| formula | symmetry | system | method | remark | activation energy for vacancy-mediated diffusion at equilibrium, referenced to the most stable site [eV] |
|---|---|---|---|---|---|
| Ti | No. 194 | Ni dissolved | PBEsol on r2SCAN geometries | the same calculation in r2SCAN missed its lab check on differences between solutes; this route is in doubt | 2.95 |
| Mo | No. 229 | Ir dissolved | RPBE on r2SCAN geometries | the same calculation in r2SCAN missed its lab check on differences between solutes | 3.37 |
| Al | No. 225 | Co dissolved | RPBE on r2SCAN geometries | the same calculation in r2SCAN missed its lab check on differences between solutes | 1.84 |
| Zr | P63/mmc | dissolved Be | RPBE on r2SCAN geometries | the same calculation in r2SCAN missed its lab check on differences between solutes | 2.95 |
| Cu | No. 225 | La dissolved | RPBE on r2SCAN geometries | the same calculation in r2SCAN missed its lab check on differences between solutes | 0.93 |
| Os | No. 194 | La dissolved | optB86b-vdW on r2SCAN geometries | the same calculation in r2SCAN missed its lab check on differences between solutes; may not be converged with the cell's size; this route is in doubt | 4.73 |